Computed values

HSE06 on r²SCAN geometries gives a Ga atom (neighbours O at 1.84, 1.86, 1.91 and 1.94 Å; nearest metal Ga at 2.81 Å; 3.99 Å from the defect) at an O vacancy (charge +1; the missing O was bonded to 1 Ga and 2 Zn; nearest metals Ga at 1.8 Å, Zn at 2.6 Å, Zn at 2.8 Å, In at 3.0 Å and Ga at 3.7 Å) in reduced-density amorphous InGaZnO₄ (ρ = 4.75 g cm⁻³) (remark: a learned potential made the glass; this form is never the stable one in HSE06) a s-channel spin population in the atom's projector augmented-wave sphere of 0.002 electrons, a p component of the local spin magnetization in the PAW sphere of -0.001 electrons and a d-projected spin population within the atomic PAW sphere of 0.002 electrons.